compound & symmetry & system & method & remark & result \\
\hline
CoNi3 & P-6m2 & - & DFT-PBEsol & - & V/N 10.4 Å³ per atom \\
Co$_2$Pt & Pnma & neutral antisite Co on the Pt sublattice ($\mathrm{Co_{Pt}}$), Co-rich environment, 24 atoms per supercell & r2SCAN+rVV10 & doubtful: it includes the strain energy of another functional's geometry & E$_{form}$ 0.19 eV \\
Co$_9$B$_2$Si$_4$ & I$\bar{4}$2m & neutral vacant Co site ($\mathrm{Va_{Co}}$) (12-fold site), supercell size: 30 atoms & HSE03 & - & density of states within about 0.4 eV of the Fermi energy 0.202 states/eV per atom; spin polarization near the Fermi level 27.16 %; net spin magnetic moment per cell 15 μB; largest on-site spin moment 1.418 μB \\
CrRh$_2$Te$_4$(001) surface & C2/m & film thickness 17.8 Å & HISS & - & density of states within about 0.2 eV of the Fermi energy 0.233 states/eV per atom; spin polarization near the Fermi level 45.24 %; largest on-site spin moment 3.684 μB \\